compound; space group; system; functional; volume [Å³ per atom]
V3BC2; C2; non-spin-polarized; r2SCAN; 9